crystal, case, method, remark, result
substitutional Fe on an Ga site with added H near the amorphous Al2O3/amorphous InGaZnO4 interface, "in the amorphous InGaZnO4, 2.3 Å away from interface 1", DFT-r2SCAN, one site in one model; not checked against measurements, passivation reaction energy (negative if exothermic) exchanging atoms with H2 molecules (Fermi level at mid-gap of amorphous InGaZnO4) -1.88 eV
a regular Si-Si bond with added H near the interface of SiO2 on Si(001), 0.2 Å into the amorphous SiO2 from interface 2, HISS, one site in one model; the passivant doesn't stay bonded at the defect; the defect moves or rebonds away from this site; not checked against measurements, passivation reaction energy (negative if exothermic) exchanging atoms with H2 molecules (Fermi level at mid-gap of Si) 0.83 eV
V_O–2H complex near the a-SiO2/a-InGaZnO4 interface in model 2, "in the amorphous InGaZnO4, 2.3 Å away from interface 1", DFT-HSE06, one site in one model; the defect moves or rebonds away from this site; an unsure charge correction; a lower structure may be missing; the passivant doesn't stay bonded at the defect; its depth differs with its charge; not checked against measurements, passivation reaction energy (negative if exothermic) exchanging atoms with H2 molecules (Fermi level at mid-gap of amorphous InGaZnO4) -3.50 eV
substitutional W on an In site with added H near the amorphous HfO2/amorphous In3GaZn2O8 interface, "in the amorphous In3GaZn2O8, 6.6 Å away from interface 1", DFT-HSE06, one site in one model; not checked against measurements, passivation reaction energy (negative if exothermic) exchanging atoms with H2 molecules (Fermi level at mid-gap of amorphous In3GaZn2O8) -1.52 eV
"near-interfacial V_O defect containing 2 added H atoms, a-HfO2 on a-InGa3Zn2O8", "in the amorphous HfO2, 0.1 Å away from interface 2", HISS, one site in one model; the defect moves or rebonds away from this site; a lower structure may be missing; the passivant doesn't stay bonded at the defect; includes a wider rearrangement of the stack; not checked against measurements, passivation reaction energy (negative if exothermic) exchanging atoms with H2 molecules (Fermi level at mid-gap of amorphous InGa3Zn2O8) -2.82 eV
Ga vacancy with 3 added H near the amorphous Al2O3/amorphous InGa3Zn2O8 interface, "in the amorphous InGa3Zn2O8, 2.2 Å away from interface 1", DFT-r2SCAN, one site in one model; the defect moves or rebonds away from this site; not checked against measurements, passivation reaction energy (negative if exothermic) exchanging atoms with H2 molecules (Fermi level at mid-gap of amorphous InGa3Zn2O8) -5.98 eV
Ge dangling bond (backed by three Ge) with added H near the interface of GeO2 on Ge(001) (model 2), "z = 0.0 Å into Ge, with z = 0 at interface 2", HISS, one site in one model; a lower structure may be missing; not checked against measurements, passivation reaction energy (negative if exothermic) exchanging atoms with H2 molecules (Fermi level at mid-gap of Ge) -0.69 eV
a Zn vacancy with added 2 H near the interface of amorphous HfO2 on amorphous InGaZn4O7, 2.2 Å into the amorphous InGaZn4O7 from interface 1, HISS, one site in one model; the defect moves or rebonds away from this site; includes a wider rearrangement of the stack; the passivant doesn't stay bonded at the defect; not checked against measurements, passivation reaction energy (negative if exothermic) exchanging atoms with H2 molecules (Fermi level at mid-gap of amorphous InGaZn4O7) -4.96 eV
Al on In's site with added H near the interface of amorphous Al2O3 on amorphous In3GaZn2O8, 0.1 Å into the amorphous Al2O3 from interface 1, DFT-HSE06, one site in one model; includes a wider rearrangement of the stack; not checked against measurements, passivation reaction energy (negative if exothermic) exchanging atoms with H2 molecules (Fermi level at mid-gap of amorphous In3GaZn2O8) -2.13 eV
an In vacancy with added H near the interface of amorphous Al2O3 on bixbyite In2O3(001), 3.7 Å into the bixbyite In2O3 from interface 1, DFT-r2SCAN, one site in one model; not checked against measurements, passivation reaction energy (negative if exothermic) exchanging atoms with H2 molecules (Fermi level at mid-gap of bixbyite In2O3) -2.93 eV
V_O + H near the interface of a-HfO2 on a-In2O3, "in the amorphous HfO2, 2.0 Å away from interface 1", HISS, one site in one model; a lower structure may be missing; the passivant doesn't stay bonded at the defect; not checked against measurements, passivation reaction energy (negative if exothermic) exchanging atoms with H2 molecules (Fermi level at mid-gap of amorphous In2O3) -2.78 eV
Si dangling bond (backed by three N) with added H near the interface of SiO2 on Si3N4 (model 2), "in the amorphous Si3N4, 5.4 Å away from interface 1", DFT-r2SCAN, one site in one model; the defect moves or rebonds away from this site; a lower structure may be missing; not checked against measurements, passivation reaction energy (negative if exothermic) exchanging atoms with H2 molecules (Fermi level at mid-gap of amorphous Si3N4) -0.23 eV
complex of added hydrogen and a trivalent carbon center (back-bonded to three Si) near the interface in SiO2-covered 4H-SiC(11-20), Δz = 0.9 Å into 4H-SiC from interface 1, DFT-r2SCAN, one site in one model; a lower structure may be missing; the same calculation in HSE06 missed its lab check, passivation reaction energy (negative if exothermic) exchanging atoms with H2 molecules (Fermi level at mid-gap of 4H-SiC) -2.08 eV
an O vacancy with added H near the interface of La-doped HfO2/SiO2 on Si(001), "0.2 Å into the amorphous HfO2 from interface 2, the first interface of SiO2 with HfO2", DFT-r2SCAN, one site in one model; includes a wider rearrangement of the stack; a lower structure may be missing; not checked against measurements, passivation reaction energy (negative if exothermic) exchanging atoms with H2 molecules (Fermi level at mid-gap of Si) 0.36 eV